First-principles data

Within DFT-LDA, Hf2RhAg3 in P4mm, #99 (remark: doubtful: it includes the strain energy of another functional's geometry) is found to have an enthalpy of formation of -0.30 eV per atom.
Within r2SCAN+D3(BJ)-ATM, Ti2TaN3 in Immm is found to have a D(E) averaged from about 0.2 eV below to about 0.2 eV above EF of 0.406 states/eV per atom.
ilmenite-type zinc metatitanate in R-3, #148 was studied in r2SCAN meta-GGA, where its calculated VBM–CBM gap equals 3.48 eV. In experiments on it, the band gap is 3.1 eV.
Ti2ZrMo2 in R-3m, #166 was studied in MACE-MPA-0 (machine-learned potential) (remark: without LO-TO splitting), where its maximum zone-center phonon frequency (no LO-TO splitting) equals 222 1/cm.
HfZrS3Te in P3m1, #156 was studied in optB88-vdW, where its enthalpy of formation equals -1.61 eV per atom.
Within rVV10, LiO2Cl in Cmcm, #63 (remark: without LO-TO splitting) is found to have a maximum zone-center phonon frequency (no LO-TO splitting) of 772 1/cm.
Mg2PtSi2 in P4/mbm was studied in HSE06 hybrid DFT, where its enthalpy of formation equals -0.55 eV per atom.
hexagonal diamond Si in P63/mmc was studied in EDIP (force field), where its lowest Γ-point phonon frequency excluding acoustic modes (imaginary reported as negative) equals 187.4 1/cm.
Within DFT (PBEsol), Ti2Pd2Au2InAl in P-4m2, #115 is found to have a K0 of 158 GPa.
Within r2SCAN meta-GGA, TaNi2Ag in P4/mmm, #123 is found to have a cell volume per atom of 14.1 Å3/atom.
Within r2SCAN meta-GGA, ScTiRh4Ge4 in Cmmm, #65 is found to have a ρ_calc of 8.143 g cm⁻³, a ⟨dNN⟩ of 2.529 Å, a unit cell dimension a of 5.644 Å, a lattice parameter b of 10.17 Å, a c-axis length of 5.648 Å and a mean bond length at the Sc site for 16-fold coordination of 3.151 Å.
Within mBEEF, ScPdCuZn in F-43m, #216 is found to have an enthalpy of formation of -0.56 eV per atom.
Within r2SCANh, Au2InAlS2Se2 in C2, #5 is found to have a calculated VBM–CBM gap of 2.44 eV.
Within r2SCAN meta-GGA, V3C2Si in P6_3/mmc, #194 (in the unit cell of Ti3C2Si) (remark: doubtful) is found to have an electron-phonon resistivity at 300 K of 78.0 μΩ·cm.
Within r2SCAN meta-GGA, Cs3RbPd2Te4 in C2, #5 (under an applied pressure of 1 GPa) (remark: doubtful) is found to have an εs of 9.3.
Within r2SCAN meta-GGA, SnGeSi2O8 in Immm, #71 is found to have a cell volume per atom of 9.2 Å3/atom.
Within PET-OMAD-S+D3(BJ) (machine-learned potential), Y2Se2Te in Immm, #71 is found to have a lowest Γ-point phonon frequency excluding acoustic modes (imaginary reported as negative) of 28.36 1/cm.
Zr2TiGa in P4/mmm, #123 was studied in WC, where its D(E) averaged from about 0.2 eV below to about 0.2 eV above EF equals 0.871 states/eV per atom and its Fermi velocity averaged over the Fermi surface equals 2.782 10⁵ m/s.
Pt2CuAl6 in P-3m1, #164 was studied in r2SCAN meta-GGA, where its D(E) averaged from about 0.2 eV below to about 0.2 eV above EF equals 0.329 states/eV per atom.
RbKAuAs in P2_1/m, #11 was studied in MACE-MPA-0 (machine-learned potential), where its enthalpy of formation equals -0.50 eV per atom.
InAlP2 in P-4m2 was studied in DD-r2SCANH, where its calculated direct band gap equals 2.339 eV. Measurements on Al0.5In0.5P (alloy, F-43m) find a smallest direct gap of 2.61 eV (film, 6e+17 carriers per cm³, p-type cladding layer in laser structure, photoreflectance).
Within r2SCAN+D3(BJ)-ATM, ZnCdAl2Cl8 in P1, #1 is found to have a calculated VBM–CBM gap of 3.66 eV.
CuInBr4 in I-4, #82 was studied in HSE06 hybrid DFT, where its calculated VBM–CBM gap equals 2.68 eV.
Pt8Pd3Au in C2/m, #12 was studied in r2SCAN meta-GGA, where its isotropic aggregate VP equals 4.075 km/s, its isotropic aggregate VS equals 1.712 km/s and its Debye temperature derived from elastic moduli equals 232.0 K.